At the DFT (r2SCAN) level, Sc3In3TiS8 in R-3m shows a mean Bader charge (Sc) of 1.85 e, a mean Bader charge (In) of 0.76 e, a mean Bader charge (Ti) of 1.88 e and a mean Bader charge (S) of -1.21 e.